HISS gives a Si dangling bond (backed by three O) with added OH near the interface of SiO2 on Si(001) (3.1 Å into the amorphous SiO2 from interface 1) (remark: one site in one model; shallow levels aren't counted; a lower structure may be missing) a stable charge across the gap of Si of 0.00 e.

HSE06 hybrid DFT gives a Si dangling bond (backed by three Si, a model of the Pb1 centre) with B in place of the Si near the interface of Si(001)/Si4O5N2 system (in the silicon, 1.1 Å away from interface 2) (remark: one site in one model; shallow levels aren't counted) a stable charge across the gap of Si of 0.00 e.

r2SCAN meta-GGA predicts that a regular Si atom (as a self-trapping site) near the interface of HfO2/SiO2 on Si(001) (0.9 Å into the amorphous SiO2 from interface 3, the second interface of SiO2 with HfO2, at a site bonded to 4 O) (remark: one site in one model; shallow levels aren't counted) has a stable charge across the gap of Si of 0.00 e.

HSE06 hybrid DFT gives an O vacancy with added 2 F near the interface of HfO2 on Si(001) (0.3 Å into the amorphous HfO2 from interface 1, the upper (001) face of Si against HfO2) (remark: one site in one model; shallow levels aren't counted) a stable charge across the gap of Si of 0.00 e.